1. CuSH (space group #4): r2SCAN+rVV10 electron effective mass m* (in-plane) 0.42 mₑ, electron density-of-states effective mass 0.96 mₑ, effective conduction band density of states (300 K) 2.4e+19 cm⁻³, energy offset of the second conduction band from the first 0.00 eV, mh* 1.5 mₑ, in-plane effective mass of holes 1.2 mₑ
2. Pd(AsF₆)₂ (space group #2): r2SCAN+rVV10 electron effective mass m* (in-plane) 18 mₑ, electron density-of-states effective mass 15 mₑ, effective conduction band density of states (300 K) 1.5e+21 cm⁻³, energy separation to the next conduction band of the same spin 0.00 eV, mh* 16 mₑ, in-plane effective mass of holes 11 mₑ
3. BaH₂S₈ (space group #2): r2SCAN+rVV10 electron effective mass m* (in-plane) 1.8 mₑ, electron density-of-states effective mass 2.4 mₑ, effective conduction band density of states (300 K) 9.4e+19 cm⁻³, energy offset of the second conduction band from the first 0.28 eV, mh* 1.4 mₑ, in-plane effective mass of holes 1.1 mₑ
4. Zn₄(P₂S₆)₃ (space group #12): r2SCAN+rVV10 electron effective mass m* (in-plane) 1.7 mₑ, electron density-of-states effective mass 3.4 mₑ, effective conduction band density of states (300 K) 1.6e+20 cm⁻³, energy offset of the second conduction band from the first 0.23 eV, mh* 1.6 mₑ, in-plane effective mass of holes 1.2 mₑ
5. Tl₂O₂BrCl (space group #25): r2SCAN+rVV10 electron effective mass m* (in-plane) 0.23 mₑ, electron density-of-states effective mass 0.24 mₑ, effective conduction band density of states (300 K) 3e+18 cm⁻³, energy offset of the second conduction band from the first 2.34 eV, mh* 2.0 mₑ, in-plane effective mass of holes 1.4 mₑ
6. NaGeVS₃ (space group #11): r2SCAN+rVV10 electron effective mass m* (in-plane) 5.7 mₑ, electron density-of-states effective mass 5.7 mₑ, effective conduction band density of states (300 K) 3.4e+20 cm⁻³, energy separation to the next conduction band of the same spin 0.00 eV, ΔE from CBM to opposite-spin CBM 0.54 eV, mh* 0.87 mₑ
7. CuAsO2 (space group P-1): r2SCAN+rVV10 electron effective mass m* (in-plane) 1.0 mₑ, electron density-of-states effective mass 1.4 mₑ, effective conduction band density of states (300 K) 3.9e+19 cm⁻³, energy offset of the second conduction band from the first 0.96 eV, mh* 1.2 mₑ, in-plane effective mass of holes 0.83 mₑ
8. InI2Br (space group P-1): r2SCAN+rVV10 electron effective mass m* (in-plane) 0.86 mₑ, electron density-of-states effective mass 1.6 mₑ, effective conduction band density of states (300 K) 4.9e+19 cm⁻³, energy offset of the second conduction band from the first 0.59 eV, mh* 2.3 mₑ, in-plane effective mass of holes 2.1 mₑ